DFT results

Task: estimate the r2SCAN meta-GGA result for ScP on AlGaN2(10-10).
Answer: interfacial energy 1.55 J m-2

Task: estimate the r2SCAN meta-GGA result for a Rh2Si/AlGaSb2(110) Schottky contact.
Answer: interfacial energy 0.43 J m-2

Task: estimate the r2SCAN meta-GGA result for ZrB12 on Ga2AsP(001).
Answer: interfacial energy 1.50 J m-2

Q: What does r2SCAN meta-GGA give for MoRh3 on AlN(0001)?
A: The interfacial energy is 2.45 J m-2.

Task: estimate the r2SCAN meta-GGA result for PtGe2 on BeTe(001).
Answer: interfacial energy 0.81 J m-2

Task: estimate the r2SCAN meta-GGA result for a Ti5Si3/Si(001) Schottky contact, with Mg segregated at the interface.
Answer: interfacial energy 0.92 J m-2

Q: What does r2SCAN meta-GGA give for Ru on c-BN(110)?
A: The interfacial energy is 4.38 J m-2.

Q: What does r2SCAN meta-GGA give for a NbB2/GaN(10-10) Schottky contact?
A: The interfacial energy is 1.57 J m-2.

Q: What does r2SCAN meta-GGA give for a Ni3Si/BAs(001) Schottky contact?
A: The interfacial energy is 0.90 J m-2.

Task: estimate the r2SCAN meta-GGA result for a Ba/GaP(110) Schottky contact.
Answer: interfacial energy -1.88 J m-2

Q: What does r2SCAN meta-GGA give for a CoAs/GaN(000-1) Schottky contact?
A: The interfacial energy is 1.54 J m-2.

Task: estimate the r2SCAN meta-GGA result for a RhO2/Ge(001) Schottky contact.
Answer: interfacial energy -1.80 J m-2